DFT results

Hf2Ti2VN5 (R-3m), neutral V vacancy, 40-atom cell, from the pure elements; r2SCAN meta-GGA (remark: doubtful); energy of formation 1.59 eV